Simulation summary

Formula  Space group  Method  Result
beryllium-doped GaP with a dopant concentration of 10^17.5 cm⁻³, grown at 1000 °C with anion share 0.7 and a hydrogen partial pressure of 10^−2 bar  -  VASP (PBEsol with hybrid band edges)  log10 of the holes per cm³ 17.45; acceptor level 0.0392 eV; supersaturation -0.881 eV
Ba₃Si₆O₁₂N₂  P-3, No. 147  r²SCAN  magnetic moment 0.00 μB/atom
Rb2RaH4  I-42d  r²SCAN+rVV10  formation energy -0.38 eV/atom
Ni₃Cu₄Al₈  Pm-3m, No. 221  GGA-PBE  magnetic moment 0.00 μB/atom